Calculated properties

r2SCAN+rVV10 with HSE06 band edges predicts that the cubic LaPb3 (100)/cubic MgO (100) contact (remark: this method failed a lab check: a barrier's change between two metals on one substrate) has a Schottky barrier height for electrons of 2.84 eV and a Schottky barrier height for holes of 3.85 eV. r2SCAN+rVV10 predicts that tetragonal ZnSnP2 (110)/tetragonal BAsO4 (100) has an ideal work of separation (W_sep) of 0.604 J/m², a shortest nearest-neighbour distance across the interface of 1.58 angstrom and a dipole potential step across the interface of -0.641 eV. r2SCAN+rVV10 gives cubic TiRu (100)/cubic TiN (100) an ideal work of separation (W_sep) of 4.82 J/m², a shortest nearest-neighbour distance across the interface of 2.06 angstrom and a work function of TiRu minus that of TiN of 1.12 eV. r2SCAN+rVV10 with HSE06 band edges gives a rhombohedral CdCl2 (0001)/trigonal La2O3 (0001) junction a ΔEv (CdCl2 relative to La2O3) of -2.83 eV and a ΔEc (CdCl2 relative to La2O3) of -3.24 eV. HSE06 with r2SCAN's spin-orbit shift gives HfSeS on HfSe2 a calculated bandgap of HfSe2 of 1.13 eV and a calculated bandgap of HfSeS of 1.41 eV. r2SCAN+rVV10 with HSE06 band edges gives P63/mmc MoSe2(0001) on Fd-3m ZnCr2O4(111) a ΔEv (MoSe2 relative to ZnCr2O4) of 1.11 eV and a ΔEc (MoSe2 relative to ZnCr2O4) of -1.74 eV. r2SCAN+rVV10 with HSE06 band edges predicts that a trigonal MgBr2 (0001)/rhombohedral Sr2NI (0001) junction has a ΔEv (MgBr2 relative to Sr2NI) of -1.97 eV and a ΔEc (MgBr2 relative to Sr2NI) of 0.686 eV. r2SCAN+rVV10 gives tetragonal Mo2N (001)/tetragonal GeO2 (110), coincidence cell 2 a shortest nearest-neighbour distance across the interface of 1.99 angstrom and a dipole potential step across the interface of -3.08 eV. r2SCAN+rVV10 with HSE06 band edges gives Fm-3m KBr(100) on P42/mnm MnF2(110) a ΔEv (KBr relative to MnF2) of 0.0897 eV and a ΔEc (KBr relative to MnF2) of 0.788 eV. r2SCAN+rVV10 predicts that cubic Cs (110)/cubic Sr3SnO (100), coincidence cell 3 has an ideal work of separation (W_sep) of 0.564 J/m², a shortest nearest-neighbour distance across the interface of 3.72 angstrom and a work function of Cs minus that of Sr3SnO of -1.17 eV. r2SCAN+rVV10 gives monolayer W0.75Mo0.25Te2 stacked on monolayer ZrSeS (remark: unreliable, as it has next to no gap) a binding energy between the layers of 15.6 meV/Å^2, a van der Waals gap of 3.58 angstrom and an interlayer dipole step of -0.197 eV. r2SCAN+rVV10 with HSE06 band edges gives a TiO2 (110) [P4_2/mnm]/monoclinic Te2O5 (001) junction, coincidence cell 2 a ΔEv (TiO2 relative to Te2O5) of 0.521 eV and a ΔEc (TiO2 relative to Te2O5) of 0.561 eV. r2SCAN+rVV10 predicts that Pnma LaGaO3(100) on Pnma LaRhO3(100) has an ideal work of separation (W_sep) of 3.32 J/m², a shortest nearest-neighbour distance across the interface of 1.99 angstrom and a dipole potential step across the interface of 0.394 eV. r2SCAN with HSE06 band edges predicts that the Si (001)–C49-TiSi2 interface has a Schottky barrier height for electrons of 0.532 eV and a Schottky barrier height for holes of 0.587 eV. r²SCAN gives the Ga3Hf4Lu2C3(001) surface [Cmcm, orthorhombic] a surface energy γ of 2.01 J/m². r2SCAN+rVV10 gives Co2CaO4 [Pnma, orthorhombic] (partner: Pd(001)) a work of adhesion to Pd(001) (r2SCAN+rVV10) of 1.85 J/m², a ratio of work of adhesion to work of cohesion for the interface with Pd(001) (DFT, r2SCAN+rVV10) of 0.44 and an interface energy with Pd(001) (r2SCAN+rVV10) of 2.63 J/m².